Calculated properties

According to B2GP-PLYP-D3(BJ)//ωB97X-D3(BJ), the gas-phase dissociative ionization e⁻ + SnH2(NCMe) → SnH2⁺ (as loosely held pieces) + MeCN + 2 e⁻ (NCMe: acetonitrile) (remark: not checked against measurements) has a thermodynamic energy threshold E$_{thr}$ at 0 K of 8.25 eV.
According to PBE0-D3(BJ)//ωB97X-D3(BJ), the Cu(OH)⁺ + OH⁻ channel in the electron-impact ion-pair dissociation of gas-phase Cu(OH)$_{2}$ (remark: not checked against measurements) has a thermodynamic energy threshold E$_{thr}$ at 0 K of 10.62 eV.
At the PBE0-D3(BJ)//ωB97X-D3(BJ) level, the gas-phase ion-pair formation e⁻ + ZnFI → ZnI⁺ + F⁻ + e⁻ (remark: not checked against measurements) shows a thermodynamic energy threshold E$_{thr}$ at 0 K of 10.05 eV.
According to r2SCAN-D4//ωB97X-D3(BJ), the gas-phase dissociative electron attachment e⁻ + CoH → Co + H⁻ (remark: not checked against measurements) has a thermodynamic energy threshold E$_{thr}$ at 0 K of 1.94 eV.
According to CCSD(T)//ωB97X-D3(BJ), the gas-phase dissociative ionization e⁻ + Si(vinyl) → Si + C2H3⁺ + 2 e⁻ (remark: not checked against measurements) has a thermodynamic energy threshold E$_{thr}$ at 0 K of 12.03 eV.
At the ωB97M-V//ωB97X-D3(BJ) level, the gas-phase dissociative ionization e⁻ + Mg(OH)(OtBu) → Mg(OtBu)⁺ (rearranged) + OH + 2 e⁻ (remark: not checked against measurements) shows a thermodynamic energy threshold E$_{thr}$ at 0 K of 11.66 eV.
According to B2GP-PLYP-D3(BJ)//ωB97X-D3(BJ), the gas-phase dissociative electron attachment e⁻ + B(OEt)3 → B(OEt)2 + OEt⁻ (remark: not checked against measurements) has a thermodynamic energy threshold E$_{thr}$ at 0 K of 4.14 eV.
According to r2SCAN-D4//ωB97X-D3(BJ), electron-impact dissociative attachment of WO$_{2}$(OH) gas forming WO(OH) and O⁻ (remark: not checked against measurements) has a thermodynamic energy threshold E$_{thr}$ at 0 K of 5.93 eV.